Task: estimate the r²SCAN+rVV10 result for trigonal CsTlBe2V2O8 in P-3m1.
Answer: E_form -2.5 eV/atom

Task: estimate the DFT (PBE) result for hexagonal CsCrF4 in P-62m.
Answer: E_form -2.8 eV/atom